## CrPt₅, (010) surface slab, thickness ≈ 12 Å, Au substituted for the outermost Pt
LDA results
calculated band gap: 0.00 eV

## CaSc₂Pt₃ (P4/mmm)
HSE06 results
calculated band gap: 0.00 eV

## Cu₂CdIn₂Se₅(010) (Cm), film 4.1 angstroms in thickness
HSE12 results
calculated band gap: 2.13 eV

## PtAu (P4/nmm), (101) surface, 10.6 Å film
HSE12s results
calculated band gap: 0.00 eV
experiment: bulk Au0.5Pt0.5 (alloy): band gap = 0 eV (metallic, no gap)

## indium (I4/mmm)
HSE06 results
calculated band gap: 0.00 eV
experiment: band gap = 0 eV (a metal, no gap)

## PdCu₃ (P6₃/mmc)
r²SCAN results
calculated band gap: 0.00 eV
experiment: PdCu3 (Fm-3m): band gap = 0 eV (a metal, no gap)

## HfNb₂Ge, (001) surface slab, slab thickness of about 8 Å, surface indexed in the ordered cell
BEEF-vdW results
calculated band gap: 0.00 eV

## SnMoS₃Se (C2/m), atomically thin sheet, 1 layer thick
HISS results
remark: doubtful
calculated band gap: 0.30 eV